Calculated properties

When AuNb (Cmme, #67) is calculated with r²SCAN (remark: with spin-orbit coupling), the formation energy with respect to competing phases is 51 meV atom⁻¹.
We ran r²SCAN on Pb2MgReO6 (Fm-3m) (remark: with spin-orbit coupling) and found that its formation energy with respect to competing phases is 32 meV atom⁻¹.
We ran r2SCAN+rVV10 on CsV2Br6 (P-31m) and found that its formation energy with respect to competing phases is 59 meV atom⁻¹.
When In2SbSe (I41/amd, #141) is calculated with r2SCAN+rVV10 (remark: with spin-orbit coupling), the formation energy with respect to competing phases is 61 meV atom⁻¹.
We ran r2SCAN+rVV10 on Zr2HfN4 (Cmcm, #63) (remark: with spin-orbit coupling) and found that its formation energy with respect to competing phases is 61 meV atom⁻¹.
When Sn2Pt3 (Cmcm, #63) is calculated with r²SCAN (remark: with spin-orbit coupling), the formation energy with respect to competing phases is 33 meV atom⁻¹.
We ran r2SCANh on AuZn16Tl15Li16S32 (P1, #1) (remark: with spin-orbit coupling) and found that its formation energy with respect to competing phases is 66 meV atom⁻¹.
We ran r²SCAN on CdAg2SiTe2Se2 (C2, #5) (remark: with spin-orbit coupling) and found that its formation energy with respect to competing phases is 51 meV atom⁻¹.
When Ta6Ni7 (R-3m) is calculated with r²SCAN (remark: with spin-orbit coupling), the formation energy with respect to competing phases is 43 meV atom⁻¹.
When Pb15Tm8ZnSb8O48 (P1) is calculated with r2SCANh (remark: with spin-orbit coupling), the formation energy with respect to competing phases is 44 meV atom⁻¹.
We ran r²SCAN on UMgPb2O6 (P21/c, #14) (remark: with spin-orbit coupling) and found that its formation energy with respect to competing phases is 41 meV atom⁻¹.
When Ta8Zn (I4/mmm) is calculated with r2SCAN+rVV10 (remark: with spin-orbit coupling), the formation energy with respect to competing phases is 51 meV atom⁻¹.
We ran r²SCAN on TaTi5C3 (C2/m, #12) (remark: with spin-orbit coupling) and found that its formation energy with respect to competing phases is 31 meV atom⁻¹.
When Ru3Nb (P63/mmc, #194) is calculated with r²SCAN, the formation energy with respect to competing phases is 56 meV atom⁻¹ and the Fermi-level density of states is 1.39 per eV per atom.
We ran r²SCAN on CoBi15Y16O48 (P1, #1) (remark: with spin-orbit coupling) and found that its formation energy with respect to competing phases is 89 meV atom⁻¹.
We ran r²SCAN on cubic PbTiO3 (Pm-3m) (remark: with spin-orbit coupling) and found that its formation energy with respect to competing phases is 35 meV atom⁻¹.
When GaSrP (Pnma, #62) is calculated with r²SCAN, the formation energy with respect to competing phases is 252 meV atom⁻¹, the cohesive energy is 3.38 eV per atom and the Fermi-level density of states is 0.14 per eV per atom.
We ran r2SCAN+rVV10 on Ba3PtO4 (I4/mmm) (remark: with spin-orbit coupling) and found that its formation energy with respect to competing phases is 41 meV atom⁻¹.
When Pt6ZnSb (Fm-3m) is calculated with r²SCAN (remark: with spin-orbit coupling), the formation energy with respect to competing phases is 41 meV atom⁻¹.
When Bi12Ni4Sr (Im-3, #204) is calculated with r2SCAN+rVV10 (remark: with spin-orbit coupling), the formation energy with respect to competing phases is 56 meV atom⁻¹.
When ordered PbHf0.6Ti0.4O3 (Cm, #8) is calculated with r²SCAN (remark: with spin-orbit coupling), the formation energy with respect to competing phases is 32 meV atom⁻¹.